Calculated properties

1. vapor-phase ligand metathesis of WH2Cl4 with SiH4 giving WH3Cl3 and SiH3Cl: transition-state theory with Eckart tunneling on PBE0-D3(BJ)//ωB97X-D3(BJ) (remark: not checked against measurements; a lower saddle may exist) log10 of the rate constant in cm³ molecule⁻¹ s⁻¹ (100 °C, high-pressure limit) -17.5, log10 of the rate constant in cm³ molecule⁻¹ s⁻¹ (200 °C, high-pressure limit) -16.7, log10 of the rate constant in cm³ molecule⁻¹ s⁻¹ (300 °C, high-pressure limit) -16.2, log10 of the rate constant in cm³ molecule⁻¹ s⁻¹ (400 °C, high-pressure limit) -15.9
2. the gas-phase protolysis SiH2F2 + H2 → SiH3F + HF: transition-state theory with Eckart tunneling on PW6B95-D3(BJ)//ωB97X-D3(BJ) (remark: the same calculation in ωB97M-V missed its lab check on rates) log10 of the rate constant in cm³ molecule⁻¹ s⁻¹ (100 °C, high-pressure limit) -45.5, log10 of the rate constant in cm³ molecule⁻¹ s⁻¹ (200 °C, high-pressure limit) -38.4, log10 of the rate constant in cm³ molecule⁻¹ s⁻¹ (300 °C, high-pressure limit) -33.8, log10 of the rate constant in cm³ molecule⁻¹ s⁻¹ (400 °C, high-pressure limit) -30.5
3. gas-phase abstraction from SiH2I2 by atomic bromine to form SiHI2 and HBr: transition-state theory with Eckart tunneling on PBE0-D3(BJ)//ωB97X-D3(BJ) (remark: overstated, as the saddle lies below the reactants) log10 of the rate constant in cm³ molecule⁻¹ s⁻¹ (100 °C, high-pressure limit) -9.6, log10 of the rate constant in cm³ molecule⁻¹ s⁻¹ (200 °C, high-pressure limit) -9.5, log10 of the rate constant in cm³ molecule⁻¹ s⁻¹ (300 °C, high-pressure limit) -9.5, log10 of the rate constant in cm³ molecule⁻¹ s⁻¹ (400 °C, high-pressure limit) -9.5
4. gas-phase protolysis MoCp2Cl2 + CH3OH → Mo(CH3O)CpCl2 + CpH: transition-state theory with Eckart tunneling on ωB97M-V//ωB97X-D3(BJ) (remark: this method missed its lab check on rates; needs a change of spin, so may be far slower; another path, which needs no crossing of spins, may set the rate) log10 of the rate constant in cm³ molecule⁻¹ s⁻¹ (100 °C, triplet path, high-pressure limit) -28.5, log10 of the rate constant in cm³ molecule⁻¹ s⁻¹ (200 °C, triplet path, high-pressure limit) -25.5, log10 of the rate constant in cm³ molecule⁻¹ s⁻¹ (300 °C, triplet path, high-pressure limit) -23.5, log10 of the rate constant in cm³ molecule⁻¹ s⁻¹ (400 °C, triplet path, high-pressure limit) -22.1